Simulation summary

YAgZn2 [Fm-3m] by DFT (r2SCAN) => colour CIELAB (L*) 75, colour CIELAB (a*) 10, colour CIELAB (b*) 10, colour CIELAB (C*) 14